Simulation summary

Calculations on an interstitial B atom in monoclinic HfO2 in P21/c, No. 14 (spin-polarized, total moment 0 μB at charge state -1 and 1 μB at charge state -2) with HISS (remark: one charge is never the lowest (negative U); such values missed their lab check) yield a vertical photoionization energy for electron emission from charge state -2 of 2.38 eV.